Computed values

Calculations on Ta3W2MoN4 (Amm2) with r2SCAN meta-GGA yield a volume of 11.6 Å³/atom.